DFT results

compound & theory & decadic logarithm of the forward rate coefficient in s⁻¹ at 200 °C & decadic logarithm of the forward rate coefficient in s⁻¹ at 300 °C & decadic logarithm of the forward rate coefficient in s⁻¹ at 400 °C & log10 of the reverse rate coefficient in s⁻¹ per surface site at 300 °C, for unit coverages of the reacting species & log10 of the fraction of gas-phase collisions with the surface that lead to reaction at 300 °C \\
\hline
H-transfer step from adsorbed CH3C(CH2)CH3 to the Mo(110) surface, CH3C(CH2)CH3* → CH3C(CH)CH3* + H* & harmonic transition-state theory on RPBE//rev-vdW-DF2 & 8.8 & 9.6 & 10.2 & 5.4 & -4.6 \\